DFT results

Ni3 Si1 (Pm3̄m), Sc substitutional on Si / DFT-r2SCAN / Sc Bader charge 1.47 e / Sc magnetic moment 0.03 μB / V_rel 7.4 Å^3 / d_min(Sc-Ni) 2.53 Å
Nb (Im-3m), Sc migration by the vacancy mechanism, on Nb's site, paired with a vacancy of Nb / DFT-r2SCAN / scandium Bader net charge in the minimum-energy state 1.29 e / m_Sc, lowest-energy state 0 μB / relaxation volume in the lowest-energy state -4.2 Å^3 / shortest Sc-Nb distance in the lowest-energy state 2.89 Å
one Sc interstitial in FSG (SiOF) with 7% F, charge +3, mean over cells' lowest sites / DFT-r2SCAN (remark: the glass is a bond-switching model) / q_Bader(Sc) 2.20 e / N↑ − N↓ 0.0 μB
Ni2Al3 (P-3m1), Sc migration by the vacancy mechanism, on Al's site, paired with a vacancy of Al / DFT-r2SCAN (remark: in the lowest pair an atom of Ni has filled the Al vacancy and left its own site empty) / scandium Bader net charge in the minimum-energy state 1.52 e / m_Sc, lowest-energy state 0 μB / relaxation volume in the lowest-energy state -1.8 Å^3 / shortest Sc-Ni distance in the lowest-energy state 2.45 Å / shortest Sc-Al distance in the lowest-energy state 2.94 Å